DFT results

[LDA] ScNi5Al4 [P4/mmm]: density of states within about 0.4 eV of the Fermi energy = 0.504 states/eV per atom
[HSE06] Cs2ZnSnTe4 [I-42m], (100) face, 13.5 Å thick: ionization potential (IP) = 5.64 eV